Simulation summary

| Crystal | Space group | Functional | Result |
|---|---|---|---|
| Zr2Ir5AlB2 | P4/mbm, tetragonal | r2SCAN | bare intraband plasma frequency ħω_p 4.37 eV; minimum Drude plasma frequency over polarization directions 1.61 eV; lowest plasmon energy 22.34 eV; solar absorptance αs (opaque) 47 %; T_vis of a 10 nm film 23 %; width of the energy range where the principal components of Re ε differ in sign 0.64 eV |
| AuIn3Ga3Ge2 | P-62m | r2SCAN | bare intraband plasma frequency ħω_p 6.21 eV; minimum Drude plasma frequency over polarization directions 5.97 eV; lowest plasmon energy 13.44 eV; localised surface plasmon Q factor (−ε1/ε2) for 633 nm light 0.99; solar absorptance αs (opaque) 19 %; T_vis of a 10 nm film 10 % |